Computed values

amorphous form of In$_2$O$_3$, H atom (neighbours In at 1.84 Å (which has 6 O), In at 2.02 Å (6 O), In at 2.18 Å (5 O); nearest O at 2.36 and 2.38 Å) at interstitial H (charge -1; as H on metal; nearest metals In at 1.8 Å, In at 2.0 Å, In at 2.2 Å, In at 3.0 Å and In at 3.4 Å) | LAK on r²SCAN geometries (remark: such values missed their lab check, which had only other elements; a learned potential made the glass; usually not the lowest form at this charge; includes a lasting rearrangement of the glass) | C_Q(²H) 0.048 MHz | EFG asymmetry parameter η 0.82
O-site N in amorphous In-Zn mixed oxide ([In]:[Zn] = 1:1), on a fourfold-coordinated O site with Zn (1.97, 1.98, 2.02 Å) and In (2.21 Å) neighbors in the pristine host | HSE06 (relaxed in HSE06) (remark: a learned potential made the glass; not checked against measurements, and a related check on crystals missed; one site in one model) | trap depth E$_c$ − E$_t$ (+/0) 0.50 eV | trap depth E$_c$ − E$_t$ (0/−) 0.69 eV | trap level E$_t$ − E$_v$ (+/−) 1.35 eV | trap level E$_t$ − E$_v$ (+/0) 1.44 eV | trap level E$_t$ − E$_v$ (0/−) 1.25 eV
gas-phase dissociative ionization e⁻ + EtNH2 → CH2NH2⁺ + CH3 + 2 e⁻, parent molecule: ethylamine | r²SCAN-D4//ωB97X-D3(BJ) | thermochemical threshold E$_{th}$(0 K) 9.58 eV
gaseous Ge(NMe2)2, name: bis(dimethylamido)germanium | ωB97M-V//ωB97X-D3(BJ) (remark: not checked against measurements) | ionisation energy (vertical) 7.71 eV | adiabatic ionization energy 7.35 eV | adiabatic electron affinity 0.03 eV | first VDE of the corresponding monoanion 0.42 eV
yttrium- and niobium-codoped HfO$_2$, space group Pbcn (No. 60), cation-site fractions 3.12% Y and 3.12% Nb, 0 GPa, Hf$_{30}$YNbO$_{64}$ quasirandom supercell, single configuration | DFT (LDA) (remark: not checked against measurements) | shortest pseudocubic lattice parameter 4.891 Å | intermediate pseudocubic lattice constant 5.149 Å | largest pseudocubic lattice parameter 5.643 Å
amorphous In-Ga-Zn oxide (In:Ga:Zn = 2:1:2), In atom (bonded to 6 O at 2.09 to 2.61 Å), defect-free, quenched sample 3 | DFT-r2SCAN (remark: such values missed their lab check, which had only other elements; a learned potential made the glass) | C_Q(¹¹⁵In) -244 MHz | EFG asymmetry parameter η 0.37
amorphous In-Zn-O with In:Zn = 1:3, O atom (bonded to 4 Zn; 3.97 Å from the defect) at interstitial H (charge +1; as a hydroxyl; nearest metals Zn at 2.2 Å, Zn at 2.3 Å, In at 2.7 Å, In at 2.8 Å and Zn at 2.9 Å) | DFT-r2SCAN (remark: such values missed their lab check; a learned potential made the glass) | C_Q(¹⁷O) 1.68 MHz | EFG asymmetry parameter η 0.48
non-polar orthorhombic (Pbcn) HfO2 with Sc on 6.25% of the cation sites and compensating vacancies on 1.56% of the O sites, stress-free, one quasi-random Hf30Sc2O63 cell | DFT-PBEsol (remark: not checked against measurements) | shortest pseudocubic lattice parameter 4.916 Å | intermediate pseudocubic lattice constant 5.201 Å | largest pseudocubic lattice parameter 5.688 Å
nitrogen impurity at the (10$\bar{1}$1)[1$\bar{2}$10] symmetric tilt boundary in hexagonal close-packed ruthenium, preferred interstitial site, areal solute density 1/0.66 nm⁻² | DFT-r2SCAN (remark: this method missed its lab check) | E$_{seg}$ relative to an interstitial site in bulk Ru (negative if bound) -0.69 eV
aqueous conversion of [CoCl(H2O)5]⁺ (octahedral, quartet) to [CoCl(H2O)4]⁺ (trigonal bipyramidal, quartet), reaction balanced with liquid water | r²SCAN-D4/SMD//B3LYP-D4 with no outer waters (remark: not checked against measurements) | standard Gibbs energy change at 25 °C 13.1 kJ mol⁻¹
reaction Ni(PF3)4(g) + 1/2 [Al(N(CH3)2)3]2(g) → NiAl(s) + 4 PF3(g) + 3 CH3NCH2(g) + 3/2 H2(g) | optB88-vdW//rev-vdW-DF2 (remark: this method missed its lab check, putting depositions too far uphill) | ZPE-uncorrected reaction energy (electronic energies only) 6.12 eV | free energy of reaction, ΔG$_r$, at 200 °C and a partial pressure of 1 bar for each gas 0.05 eV | free energy of reaction, ΔG$_r$, at 300 °C and a partial pressure of 1 bar for each gas -1.04 eV | free energy of reaction, ΔG$_r$, at 400 °C and a partial pressure of 1 bar for each gas -2.12 eV
amorphous form of InGaZnO$_4$, O atom (of a hydroxyl; neighbours Ga at 1.98 Å (which has 5 O), In at 2.20 Å (6 O), Zn at 2.30 Å (5 O); H at 0.969 Å; 0.97 Å from the defect) at interstitial H (charge +1; as a hydroxyl; nearest metals Zn at 2.5 Å, Ga at 2.5 Å, In at 2.6 Å, Zn at 2.6 Å and In at 2.9 Å) | r²SCAN ΔSCF (remark: a learned potential made the glass; includes a lasting rearrangement of the glass; without the cell's charged background, about 0.2 eV higher per unit of positive charge) | O 1s core-level shift (CLS) from the mean O binding energy in the pristine film 1.65 eV
dehydrated a-SiO$_2$ (1.4 free OH nm⁻², strained and exposed Si), reaction MoCl5 → MoCl4* + Cl* at a full inhibitor layer of butanethiol (bound by BuSH → C4H9S* + H*; 0.7 per nm²), 1.45 nm² surface unit cell, gas-phase pressure of 10 Pa | transition-state theory on HSE06-D3(BJ)//r²SCAN+rVV10 (remark: not checked against measurements; one patch of a glass that a learned potential made; the product can fall back, so it assumes a further step that takes 1 s; the slab has a lower form; with estimated vibrations) | log10 of the net rate per site in s⁻¹ at 250 °C, ignoring competing reactions -2.3 | log10 of the net rate per site in s⁻¹ at 400 °C, ignoring competing reactions -2.9 | log10 of the net rate per site in s⁻¹ at 550 °C, ignoring competing reactions -4.7
one Ga atom filling a single Ir vacancy 0.6 Å beneath the Si-terminated (011) facet of IrSi, b < a < c setting, Ga relaxes off-site | rev-vdW-DF2 (remark: this method missed its lab check on pure metals; reference state: a whole plane shifted sideways, so it may depend on the slab's size) | segregation energy E$_{seg}$ with respect to the same type of site at a depth of 3.5 Å (negative if this site is favoured) -0.68 eV
amorphous InGaZnO_x (In/Ga/Zn molar ratio 3/2/1), In atom (bonded to 5 O; 2.99 Å from the defect) at an O vacancy (charge +2; the missing O was bonded to 2 In and 1 Ga; nearest metals In at 2.2 Å, Ga at 2.3 Å, In at 2.6 Å, In at 3.0 Å and Ga at 3.4 Å) | DFT-r2SCAN (remark: such values missed their lab check, which had only other elements; a learned potential made the glass) | C_Q(¹¹⁵In) 192 MHz | EFG asymmetry parameter η 0.85
interstitial C near the interface of SiO2 on the polar faces of 4H-SiC, 2.2 Å into the amorphous SiO2 from interface 2, the C face, (000-1), of 4H-SiC against SiO2, bonded to 2 O + 1 Si at charge +2, bonded to 1 O + 2 Si at charge -2 | DFT-r2SCAN (remark: one site in one model; includes a wider rearrangement of the stack; the same calculation in HSE06 missed its lab check) | +2/0 trap level above the valence band edge of 4H-SiC 0.26 eV | 0/-1 trap level above the valence band edge of 4H-SiC 2.56 eV
amorphous InGaZnO_x (In/Ga/Zn molar ratio 3/1/1), O atom (bonded to 2 In and 2 Zn; 3.09 Å from the defect) at interstitial H (charge -1; as H on metal; nearest metals In at 1.8 Å, Zn at 1.9 Å, Ga at 2.7 Å, In at 2.9 Å and In at 3.3 Å) | DFT-r2SCAN (remark: not checked against measurements; a learned potential made the glass; usually not the lowest form at this charge; without the cell's charged background, about 0.2 eV higher per unit of positive charge; with the core hole its sign may differ) | initial-state ΔBE(O 1s) vs. the O mean in the defect-free film 0.04 eV | initial-state O 1s core-level binding energy shift relative to the same atom in the defect-free structure 0.02 eV
added Al atom in a-Si$_2$N$_2$O, q = +3, average of the lowest-energy sites of the cells | DFT-r2SCAN (remark: this method missed its lab check; a learned potential made the glass; the guest binds to a flaw of the glass in some cells) | first-neighbour distance of the Al atom 1.73 Å
zinc-blende AlP, O$_{i}$ center, uncharged defects, concentration 1×10^20 cm^-3 | r²SCAN + T-matrix and Boltzmann transport (remark: this method missed its lab check; may not be converged in the phonon mesh; rough, as an atom is too loosely held to be harmonic; its structure depends on the supercell's size) | lattice thermal conductivity at room temperature with defect scattering from force-constant changes only (defect mass neglected) 56.6 W/mK
the gas-phase dissociation LaO(OH)⁺ → La(OH)⁺ + O | ωB97M-V//ωB97X-D3(BJ) (remark: not checked against measurements) | energy change on dissociation at 0 K 4.43 eV
lone gold adatom on suspended monolayer 1H-WSe$_2$ with one W vacancy and its entire first Se coordination shell of six atoms also vacant | rev-vdW-DF2 on r²SCAN+rVV10 geometries (remark: the same calculation in r2SCAN+rVV10 missed its lab check; the empty opening is metastable) | −ΔE$_{ads}$ at the most stable site, relative to the free atom 5.04 eV | lowest-energy-site energy with respect to an adatom on the pristine monolayer -4.18 eV
gaseous GeH2⁻, doublet, anion of: germylene | ωB97X-D3(BJ) | harmonic normal-mode frequency no. 1 of 3 counted from the lowest 902 cm^-1 | harmonic normal-mode frequency no. 2 of 3 counted from the lowest 1780 cm^-1 | harmonic normal-mode frequency no. 3 of 3 counted from the lowest 1784 cm^-1
reaction Mo((CH3)3CN)2(N(CH3)2)N* → Mo((CH3)3CN)2N* + N(CH3)2* on Mo/N-terminated β-Mo2N(001) | optB88-vdW//rev-vdW-DF2 (remark: this method puts whole depositions too far uphill; the program warned about an electronic state) | ΔE of reaction with adsorbates at infinite separation 0.48 eV
gaseous Al(OiPr), name: isopropoxoaluminium | binary-encounter-Bethe (BEB) theory on Hartree-Fock orbitals with an ωB97M-V threshold (remark: not checked against measurements) | rate coefficient for ionization by electron impact (Maxwell–Boltzmann distribution, k_BT_e = 2 eV) 5.2e-16 m³/s | rate coefficient for ionization by electron impact (Maxwell–Boltzmann distribution, k_BT_e = 3 eV) 3.4e-15 m³/s | rate coefficient for ionization by electron impact (Maxwell–Boltzmann distribution, k_BT_e = 5 eV) 1.9e-14 m³/s | rate coefficient for ionization by electron impact (Maxwell–Boltzmann distribution, k_BT_e = 10 eV) 9.2e-14 m³/s
Mg on In's site near the interface of amorphous HfO2 on amorphous In2O3, 3.0 Å into the amorphous In2O3 from interface 1 | HISS (remark: one site in one model; includes a wider rearrangement of the stack; the same calculation in HSE06 missed its lab check) | +1/-1 CTL referenced to the VBM of amorphous In$_2$O$_3$ 1.77 eV
elementary step CH$_2$CHCH* + O* → CHCHCH* + OH* on Mo(110) | rev-vdW-DF2 (remark: this method missed its lab check) | activation barrier from reactants adsorbed at infinite separation 1.31 eV
hydroxylated m-ZrO$_2$($\bar{1}$11) with 4.5 bridging OH/nm², reaction O-H* + MoOF4 → O-MoF4(OH)*, 1.33 nm² surface unit cell, gas-phase pressure of 10 Pa | transition-state theory on rev-vdW-DF2//r²SCAN+rVV10 (remark: this method missed its lab check on sticking probabilities; includes a rearrangement of the surface; other bonds change too; with estimated vibrations) | log10 k$_{fwd}$ (k$_{fwd}$ in s⁻¹, adsorbed reactant) at 250 °C -0.9
β-CSi, Mg$_{C}$ center, q = +4, Mg relaxed into a vacancy–Mg_i-like complex, phonon–electron scattering omitted, n$_{def}$ = 1 × 10^20 cm^-3 | r²SCAN + T-matrix and Boltzmann transport (remark: this method missed its lab check on dopants that give free carriers; the defect's scattering is probably a little low; may not be converged in the phonon mesh) | phonon thermal conductivity at room temperature with defect-induced force-constant changes but no mass difference 187 W/mK
ClF3 adsorbed on TiN(111), with a full layer of O in the places of the next N, and H on one O in three, coverage 1.08 per nm², reacted: split into Cl (on Ti), 2 × F (on Ti) and HF (with H from the surface, unbound), 3 Cl-F bonds opened | r²SCAN+rVV10 (remark: not checked against measurements; an idealized termination) | energy change on reactive adsorption of the gas-phase molecule (negative if exothermic) -10.52 eV
the aqueous equilibrium [Al(OH)(H2O)5]²⁺ ⇌ [Al(OH)2(H2O)3]⁺ + H2O + H⁺ | ωB97M-V/C-PCM//B3LYP-D4 with no outer waters and a literature proton hydration energy (remark: the same calculation in ωB97M-V/SMD missed its lab check) | acid dissociation constant (pKa) at 25 °C -3.5
interstitial H in amorphous In-Ga-Zn-O with an In:Ga:Zn atomic ratio of 2:2:1, sample #3 (168 atoms), Fermi level at the CBM, relative to ½H$_2$ | HSE06 (relaxed in HSE06) (remark: a learned potential made the glass; the activation energy is too high, to judge by measurements) | formation plus migration energy for long-range diffusion, from the lowest-energy site, charge state +1 0.32 eV
an O vacancy in a stack of amorphous Al2O3 between W(110) electrodes, 8.4 Å from the electrode's outer plane at interface 2, in the amorphous Al2O3, at a site bonded to 3 Al, 8.8×10¹³ per cm² | LAK (remark: one site in one model; another charge is nearly as low; unstable Bader basins) | number of electrons the electrode gains from the defect, from Bader analysis 0.59